Computed values

formula	space group	case	theory	remark	result
4H-SiC	P63mc	Be on C's site, 4H polytype, charge +1, spin 3/2, on the quasi-cubic site of C, about C3v symmetry	DD-PBE0 on HSE06 geometries	this charge is never the stable one	total spin population on the Be atoms 0.95 electrons; total spin population on the C atoms 0.97 electrons; total spin population on the Si atoms 1.08 electrons
β-Ga2O3	C2/m, no. 12	Be_Ga-Fe_Ga, -1 charge state, spin-5/2, at Ga sites with 4 and 6 O neighbors at average distances of 1.84 and 2.00 Å respectively, near-C1 symmetry	PBEsol on HSE06 geometries	-	total spin population on the Be atoms 0.01 electrons; total spin population on the Fe atoms 4.03 electrons; total spin population on the Ga atoms 0.05 electrons; total spin population on the O atoms 0.90 electrons
diamond (C)	-	Be_C-Sn_C, spin-1/2 defect with charge -1 in a roughly C_3v configuration	PBEsol on HSE06 geometries	-	total spin population on the Be atoms 0.20 electrons; total spin population on the C atoms 0.63 electrons; total spin population on the Sn atoms 0.17 electrons